Simulation summary

## non-crystalline HfO2 with 6.7 surface OH groups per square nanometer, (cyclopentadienyl)tris(dimethylamido)hafnium adsorbed on a full inhibitor layer of trichloro(propyl)silane (bound by Si(nPr)Cl3 + H* → SiC3H7Cl2* + HCl; 2.5 per nm²), A = 1.19 nm² per cell
r2SCAN+rVV10 results
remark: one patch of a glass that a learned potential made
shortest distance from the molecule's H to an inhibitor's Cl: 2.80 angstrom
height of the precursor Hf atom above the topmost heavy atom of the undisturbed layer: 1.5 angstrom
net Bader charge on the adsorbed molecule: 0.01 e